Simulation summary

Formula, Space group, Functional, Remark, Result, expt.
Al8NbTa3, "P3m1, #156", PET-OMat-S (machine-learned potential), without LO-TO splitting, highest Γ-point phonon frequency 547 cm-1, -
GaP (gallium monophosphide), "R-3m, #166", GW (G0W0 from PBE), -, theoretical VBM–CBM gap 1.28 eV, GaP (F-43m): band gap = 2.24 eV (300 K)